Task: estimate the r²SCAN result for an In atom (bonded to 4 O; to 5 O without the defect; 3.89 Å from the defect) at interstitial H (charge -1; as a hydroxyl; nearest metals In at 2.6 Å, In at 2.6 Å, In at 2.9 Å, In at 3.2 Å and In at 3.5 Å) in In-Ga-O in the amorphous phase (In:Ga at. ratio 3:1) (remark: not checked against measurements; a learned potential made the glass; metals trap two of the electrons, and in HSE06 such forms are almost never as stable as charge +1; without the cell's charged background, about 0.2 eV higher per unit of positive charge; with the core hole its sign may differ).
Answer: initial-state In 1s core-level binding energy shift relative to the In average in the defect-free film 0.81 eV and ΔEB(In 1s, initial state) with respect to the same site in the defect-free cell 0.56 eV

Q: What does r²SCAN give for interstitial O paired with Mn substituting for Al in ruthenium aluminide in Pm3̄m (CsCl-type structure, 108-site supercell)?
A: The distance between the manganese and oxygen atoms in the most energetically favorable arrangement found is 4.50 Å.

Task: estimate the rev-vdW-DF2 result for an ordered monolayer of the phosphonic acid C10H6F17O3P (R-PO(OH)2 → RPO3H* + H*, R = 1H,1H,2H,2H-perfluorodecyl, H* on a surface anion) on bare α-Al2O3(1-102) (2.05 molecules per nm², 1 per cell) (remark: this kind of calculation missed its lab check; such tilts were far too large).
Answer: tilt angle of the tails relative to the surface normal 61 degrees

Task: estimate the HSE06 on r²SCAN geometries result for an O atom (bonded to 1 In and 2 Ga; 3.22 Å from the defect) at an O vacancy with one H 2.1 Å away (charge -1; as H on metal; the missing O was bonded to 3 Ga; the metals nearest to the vacant site are Ga at 1.7 Å, In at 1.7 Å, Ga at 2.7 Å, Ga at 3.3 Å and Ga at 3.4 Å) in In-Ga-O in the amorphous phase (In:Ga at. ratio 1:1) (remark: such values missed their lab check; a learned potential made the glass; metals trap two of the electrons, and in HSE06 such forms are almost never as stable as charge +1; includes a lasting rearrangement of the glass).
Answer: C_Q (e²qQ/h) of ¹⁷O 5.88 MHz

Q: What does r²SCAN give for the (11-20) surface of Mg in P63/mmc (15.9 Å slab, with a stepped cut in a cell of 5.14 × 10.99 Å, for the Mg atom 1.47 Å below the outermost atom)?
A: The d_min(Mg-Mg) is 3.13 Å.

Q: What does r²SCAN on HSE06 geometries give for C on O's site next to Sc on Hf's site in monoclinic HfO2 in P21/c (charge 0, spin 1/2, on the O site with 3 Hf at a mean 2.08 Å, about C1 symmetry, nucleus: O with 4 Hf at 2.16 to 2.24 Å, 2.64 Å from the atom with the most spin) (remark: in a test radical the isotropic part was over 25% off the all-electron value)?
A: The isotropic part of the ¹⁷O hyperfine tensor is -14.9 MHz and the A_dip(¹⁷O) (A∥ = A_iso + 2A_dip) is -4.84 MHz.

Task: estimate the HSE result for Ag on the Zn site complexed with Mg on the Zn site in zinc oxide (charge 0, spin 1/2, about C1 symmetry, nucleus: O with 4 Zn at 1.98 to 2.00 Å, 3.05 Å from the atom with the most spin).
Answer: p-orbital spin population in the atom's PAW sphere 0.009 electrons

Q: What does RPBE give for an isolated Cu adatom on 2 ML of pseudomorphic Cu on Pt(111) (remark: not checked against measurements; it's partly embedded in the top layer; the added element's arrangement is assumed)?
A: The lowest hopping diffusion barrier is 0.055 eV and the barrier for replacement of a surface-layer atom by the adatom (exchange process) is 0.283 eV.